First-principles data

Calculations on Bi₃Ni₃Mg₂ [R3̄m] with a learned potential, on a structure that the potential relaxed and DFT didn't yield a V_MLIP (MLIP-relaxed geometry, not DFT-relaxed) of 19.40 Å³/atom, an E_f (MLIP energy and geometry, not DFT-relaxed) of -0.124 eV per atom and a ΔE_MLIP vs. competing phases (MLIP-relaxed, not DFT-relaxed) of 58 meV/atom.
With a learned potential, on a structure that the potential relaxed and DFT didn't, we obtain for NbMnPb₂O₆ [Cm] a V_MLIP (MLIP-relaxed geometry, not DFT-relaxed) of 12.82 Å³/atom, an E_f (MLIP energy and geometry, not DFT-relaxed) of -1.990 eV per atom and a ΔE_MLIP vs. competing phases (MLIP-relaxed, not DFT-relaxed) of 31 meV/atom.
Calculations on ScSiC [Cmcm] with a learned potential, on a structure that the potential relaxed and DFT didn't yield a V_MLIP (MLIP-relaxed geometry, not DFT-relaxed) of 14.02 Å³/atom, an E_f (MLIP energy and geometry, not DFT-relaxed) of -0.362 eV per atom and a ΔE_MLIP vs. competing phases (MLIP-relaxed, not DFT-relaxed) of 231 meV/atom.
With a learned potential, on a structure that the potential relaxed and DFT didn't, we obtain for CoMn₂As₂ [Ibam] a V_MLIP (MLIP-relaxed geometry, not DFT-relaxed) of 15.75 Å³/atom, an E_f (MLIP energy and geometry, not DFT-relaxed) of -0.317 eV per atom and a ΔE_MLIP vs. competing phases (MLIP-relaxed, not DFT-relaxed) of 53 meV/atom.
With a learned potential, on a structure that the potential relaxed and DFT didn't, we obtain for Sn₇Co₁₆Zr₈C₂ [I4/mmm] a V_MLIP (MLIP-relaxed geometry, not DFT-relaxed) of 14.47 Å³/atom, an E_f (MLIP energy and geometry, not DFT-relaxed) of -0.311 eV per atom and a ΔE_MLIP vs. competing phases (MLIP-relaxed, not DFT-relaxed) of 146 meV/atom.
Calculations on BiLuO₃ [Pmc2₁] with a learned potential, on a structure that the potential relaxed and DFT didn't yield a V_MLIP (MLIP-relaxed geometry, not DFT-relaxed) of 14.86 Å³/atom, an E_f (MLIP energy and geometry, not DFT-relaxed) of -2.462 eV per atom and a ΔE_MLIP vs. competing phases (MLIP-relaxed, not DFT-relaxed) of 132 meV/atom.
With a learned potential, on a structure that the potential relaxed and DFT didn't, we obtain for MnYAs [P6̄2m] a V_MLIP (MLIP-relaxed geometry, not DFT-relaxed) of 18.87 Å³/atom, an E_f (MLIP energy and geometry, not DFT-relaxed) of -0.913 eV per atom and a ΔE_MLIP vs. competing phases (MLIP-relaxed, not DFT-relaxed) of 271 meV/atom.
In the lab, Na6Si2O7 (phase not stated) shows a formation enthalpy of -3583 kJ/mol (298 K). With a learned potential, on a structure that the potential relaxed and DFT didn't, we obtain for sodium pyrosilicate (Na₆Si₂O₇) [P1] a V_MLIP (MLIP-relaxed geometry, not DFT-relaxed) of 12.58 Å³/atom, an E_f (MLIP energy and geometry, not DFT-relaxed) of -2.440 eV per atom and a ΔE_MLIP vs. competing phases (MLIP-relaxed, not DFT-relaxed) of 59 meV/atom.
Calculations on KPd3Ge [Pm-3m] with a learned potential, on a structure that the potential relaxed and DFT didn't yield a V_MLIP (MLIP-relaxed geometry, not DFT-relaxed) of 20.97 Å³/atom, an E_f (MLIP energy and geometry, not DFT-relaxed) of -0.006 eV per atom and a ΔE_MLIP vs. competing phases (MLIP-relaxed, not DFT-relaxed) of 394 meV/atom.
Calculations on NbLi₃SiN₄ [I4̄] with a learned potential, on a structure that the potential relaxed and DFT didn't yield a V_MLIP (MLIP-relaxed geometry, not DFT-relaxed) of 11.12 Å³/atom, an E_f (MLIP energy and geometry, not DFT-relaxed) of -0.883 eV per atom and a ΔE_MLIP vs. competing phases (MLIP-relaxed, not DFT-relaxed) of 173 meV/atom.
Calculations on Ni₃BeS₄ [F222] with a learned potential, on a structure that the potential relaxed and DFT didn't yield a V_MLIP (MLIP-relaxed geometry, not DFT-relaxed) of 18.71 Å³/atom, an E_f (MLIP energy and geometry, not DFT-relaxed) of -0.478 eV per atom and a ΔE_MLIP vs. competing phases (MLIP-relaxed, not DFT-relaxed) of 202 meV/atom.
With a learned potential, on a structure that the potential relaxed and DFT didn't, we obtain for Nb₂MgN₄ [I4̄] a V_MLIP (MLIP-relaxed geometry, not DFT-relaxed) of 15.30 Å³/atom, an E_f (MLIP energy and geometry, not DFT-relaxed) of -0.711 eV per atom and a ΔE_MLIP vs. competing phases (MLIP-relaxed, not DFT-relaxed) of 335 meV/atom.
With a learned potential, on a structure that the potential relaxed and DFT didn't, we obtain for OsTiLaO₆ [C2/c] a V_MLIP (MLIP-relaxed geometry, not DFT-relaxed) of 12.72 Å³/atom, an E_f (MLIP energy and geometry, not DFT-relaxed) of -2.525 eV per atom and a ΔE_MLIP vs. competing phases (MLIP-relaxed, not DFT-relaxed) of 76 meV/atom.
With a learned potential, on a structure that the potential relaxed and DFT didn't, we obtain for Ni2PdBe2 [I4/mmm] a V_MLIP (MLIP-relaxed geometry, not DFT-relaxed) of 10.01 Å³/atom, an E_f (MLIP energy and geometry, not DFT-relaxed) of -0.412 eV per atom and a ΔE_MLIP vs. competing phases (MLIP-relaxed, not DFT-relaxed) of 34 meV/atom.
Calculations on AsS₂F₆ [C2/m] with a learned potential, on a structure that the potential relaxed and DFT didn't yield a V_MLIP (MLIP-relaxed geometry, not DFT-relaxed) of 15.61 Å³/atom, an E_f (MLIP energy and geometry, not DFT-relaxed) of -1.747 eV per atom and a ΔE_MLIP vs. competing phases (MLIP-relaxed, not DFT-relaxed) of 15 meV/atom.
With a learned potential, on a structure that the potential relaxed and DFT didn't, we obtain for ScCoB [Pnma] a V_MLIP (MLIP-relaxed geometry, not DFT-relaxed) of 11.91 Å³/atom, an E_f (MLIP energy and geometry, not DFT-relaxed) of -0.506 eV per atom and a ΔE_MLIP vs. competing phases (MLIP-relaxed, not DFT-relaxed) of 108 meV/atom.